optB88-vdW//r2SCAN+rVV10 predicts that the reaction Mo(MeCp)(CO)2(NO) → MoC8H7NO3* (in which the surface's Si-Si bond parts; Mo(MeCp)(CO)2(NO) = dicarbonyl(methylcyclopentadienyl)(nitrosyl)molybdenum) on silicon (100) surface, 2×1 dimer reconstruction, with one hydrogen atom on each dimer atom (slab cell with a surface area of 1.18 nm²) (remark: not checked against measurements; other bonds change too) has a ΔEr for forming the adsorbed products from the non-interacting reactants of -0.93 eV. PBE0-D3(BJ)//ωB97X-D3(BJ) gives dissociative electron attachment to gas-phase Ir(OH) giving Ir⁻ + OH (remark: not checked against measurements) an Eth (thermochemical, 0 K) of 1.81 eV. HSE06-D3//r2SCAN+rVV10 gives octafluorocyclobutane adsorbed on hydroxylated wurtzite ZnO(10-10), with 3.0 terminal OH, 3.0 bridging OH and 3.0 H2O per nm² (coverage 0.75 per nm², intact) (remark: not checked against measurements) a binding energy to the surface (negative if bound) of -0.35 eV. HSE06 on r2SCAN+rVV10 geometries predicts that aluminum and gadolinium co-doped monoclinic ZrO2 (P21/c) on 6.25% and 6.25% of cation sites respectively, with 3.12% of O sites vacant for charge compensation (σ = 0, single SQS configuration, Zr28Al2Gd2O62) (remark: not checked against measurements; a more distorted form of the stress-free polar phase is lower) has a total energy relative to the ferroelectric orthorhombic phase (Pca21) of -56.2 meV per formula unit.